compound & symmetry & method & result \\
\hline
W$_2$RhPt & Pmm2, No. 25 & r2SCAN & CIE L* 78; CIE 1976 a* coordinate 1; color parameter b* -1; CIELAB chroma 2 \\
Sc$_2$IrSi & Amm2, No. 38 & r2SCAN & density of states at the Fermi level with spin-orbit coupling 0.62 per eV per atom; E$_{coh}$ (SOC) 5.68 eV/atom \\
imiterite (Ag2HgS2) & P21/c & r2SCAN shifted to the HSE06 gap & computed onset–gap separation (E$_{onset}$ − E$_{gap}$) 0.24 eV; direct absorption onset at α = 10 μm⁻¹ 2.87 eV; α at 589 nm (direct transitions only) 3.3 per μm; maximum theoretical PV efficiency for a 0.5-micrometer-thick absorber (direct absorption only) 23.7 % \\
CoRu$_3$ & P-6m2, No. 187 & r2SCAN & imaginary part of the interband dielectric function at 0.5 eV 66; imaginary part of the interband dielectric function at 0.75 eV 67; imaginary part of the interband dielectric function at 1 eV 51; imaginary part of the interband dielectric function at 1.25 eV 52; imaginary part of the interband dielectric function at 1.5 eV 56; imaginary part of the interband dielectric function at 2 eV 56 \\